DFT results

- aqueous equilibrium [Fe(H2O)6]³⁺ + C6H5O7³⁻ ⇌ [Fe(C6H5O7)(H2O)3] + 3 H2O, ligand, in any protonation state: citrate: ωB97M-V/SMD//B3LYP-D4 with no outer waters (remark: this method missed its lab check; the method's mean absolute error on like measurements is 8.1 log units) log10 of the complex formation constant at 25 °C 39.6, standard reaction Gibbs energy at 25 °C -225.9 kJ/mol
- complex formation equilibrium NH2OH + [Ru(NH2OH)(H2O)5]²⁺ ⇌ [Ru(NH2OH)2(H2O)4]²⁺ + H2O in aqueous medium, ligand, in any protonation state: hydroxylamine: r2SCAN-D4/SMD//B3LYP-D4 with no outer waters (remark: the same calculation in ωB97M-V/SMD missed its lab check; the method's mean absolute error on like measurements is 8.8 log units) log10 of the complex formation constant at 25 °C 10.5
- complex formation equilibrium C2H3N3 + [Zn(H2O)6]²⁺ ⇌ [Zn(C2H3N3)(H2O)5]²⁺ + H2O in aqueous medium, ligand, in any protonation state: 1,2,4-triazole: r2SCAN-D4/SMD//B3LYP-D4 with no outer waters (remark: the same calculation in ωB97M-V/SMD missed its lab check; the method's mean absolute error on like measurements is 8.8 log units) log10 of the complex formation constant at 25 °C 1.1
- the aqueous equilibrium [Au(H2O)2]⁺ + C3H2O4²⁻ ⇌ [Au(C3H3O4)(OH)]⁻ + H2O, ligand, in any protonation state: malonate: PBE0-D3(BJ)/SMD//B3LYP-D4 with 12 explicit outer waters (remark: the same calculation in ωB97M-V/SMD missed its lab check; the method's mean absolute error on like measurements is 2.2 log units) log10 of the complex formation constant at 25 °C 1.0
- aqueous-phase ligand substitution [Ba(H2O)9]²⁺ + C2H3O2⁻ → [Ba(C2H3O2)(H2O)7]⁺ + 2 H2O, ligand, in any protonation state: acetate: ωB97M-V/SMD//B3LYP-D4 with 12 explicit outer waters (remark: this method missed its lab check; the method's mean absolute error on like measurements is 1.8 log units) log10 of the complex formation constant at 25 °C -0.2, standard reaction Gibbs energy at 25 °C 1.0 kJ/mol
- substitution of C2F3O2⁻ for H2O in aqueous [In(H2O)6]³⁺ to form [In(C2F3O2)(H2O)5]²⁺, ligand, in any protonation state: trifluoroacetate: DLPNO-CCSD(T)/CBS//B3LYP-D4 plus ωB97M-V/SMD solvation with no outer waters (remark: the same calculation in ωB97M-V/SMD missed its lab check; the method's mean absolute error on like measurements is 9.5 log units) log10 of the complex formation constant at 25 °C 6.2
- the aqueous equilibrium [Cu(H2O)6]²⁺ + C6H4N3⁻ ⇌ [Cu(C6H4N3)(H2O)4]⁺ + 2 H2O, ligand, in any protonation state: benzotriazole: ωB97M-V/SMD//B3LYP-D4 with no outer waters (remark: this method missed its lab check; the method's mean absolute error on like measurements is 8.1 log units) log10 of the complex formation constant at 25 °C 11.1, standard reaction Gibbs energy at 25 °C -63.4 kJ/mol
- aqueous-phase ligand substitution ([Ag(NH3)(H2O)3]⁺ + NH3 → [Ag(NH3)2]⁺ + 3 H2O): LC-ωPBE-D3(BJ)/SMD//B3LYP-D4 with no outer waters (remark: the same calculation in ωB97M-V/SMD missed its lab check; the method's mean absolute error on like measurements is 8.8 log units) log10 of the complex formation constant at 25 °C 11.2
- the aqueous equilibrium [In(H2O)6]³⁺ + C3H3N2⁻ ⇌ [In(C3H4N2)(OH)(H2O)4]²⁺ + H2O, ligand, in any protonation state: pyrazole: DLPNO-CCSD(T)/CBS//B3LYP-D4 plus ωB97M-V/SMD solvation with no outer waters (remark: the same calculation in ωB97M-V/SMD missed its lab check; the method's mean absolute error on like measurements is 9.5 log units) log10 of the complex formation constant at 25 °C 24.1
- aqueous-phase conversion of [Ce(H2O)8]³⁺ to [CeCl(H2O)7]²⁺ by coordination of Cl⁻ and loss of H2O: LC-ωPBE-D3(BJ)/SMD//B3LYP-D4 with no outer waters (remark: the same calculation in ωB97M-V/SMD missed its lab check; the method's mean absolute error on like measurements is 8.8 log units) log10 of the complex formation constant at 25 °C 6.0
- aqueous equilibrium [Y(H2O)8]³⁺ + HPO4²⁻ ⇌ [Y(HPO4)(H2O)8]⁺, ligand, in any protonation state: phosphate: ωB97M-V/C-PCM//B3LYP-D4 with no outer waters (remark: the same calculation in ωB97M-V/SMD missed its lab check) log10 of the complex formation constant at 25 °C 26.7
- complex-formation step [Cr(HO2)2(H2O)4]⁺ + HO2⁻ → [Cr(HO2)3(H2O)3] + H2O in aqueous medium, ligand, in any protonation state: peroxide: LC-ωPBE-D3(BJ)/SMD//B3LYP-D4 with no outer waters (remark: the same calculation in ωB97M-V/SMD missed its lab check; the method's mean absolute error on like measurements is 8.8 log units) log10 of the complex formation constant at 25 °C 14.2
- reaction [Cd(H2O)7]²⁺ + C3H2O4²⁻ ⇌ [Cd(C3H2O4)(H2O)6] + H2O in aqueous solution, ligand, in any protonation state: malonate: LC-ωPBE-D3(BJ)/SMD//B3LYP-D4 with no outer waters (remark: the same calculation in ωB97M-V/SMD missed its lab check; the method's mean absolute error on like measurements is 8.8 log units) log10 of the complex formation constant at 25 °C 8.1
- complex-formation step [Cu(H2O)4]⁺ + H2NSO3⁻ → [Cu(H2NSO3)(H2O)3] + H2O in aqueous medium, ligand, in any protonation state: sulfamate: r2SCAN-D4/SMD//B3LYP-D4 with no outer waters (remark: the same calculation in ωB97M-V/SMD missed its lab check; the method's mean absolute error on like measurements is 8.8 log units) log10 of the complex formation constant at 25 °C 5.5
- the aqueous equilibrium [Co(NH3)4(H2O)2]³⁺ + NH3 ⇌ [Co(NH3)5(H2O)]³⁺ + H2O: DLPNO-CCSD(T)/CBS//B3LYP-D4 plus ωB97M-V/SMD solvation with no outer waters (remark: the same calculation in ωB97M-V/SMD missed its lab check; the method's mean absolute error on like measurements is 9.5 log units) log10 of the complex formation constant at 25 °C 9.0
- replacement of H2O by Cl⁻ in aqueous [FeCl5(H2O)]²⁻ to form [FeCl6]³⁻: LC-ωPBE-D3(BJ)/SMD//B3LYP-D4 with no outer waters (remark: the same calculation in ωB97M-V/SMD missed its lab check; the method's mean absolute error on like measurements is 8.8 log units) log10 of the complex formation constant at 25 °C -4.9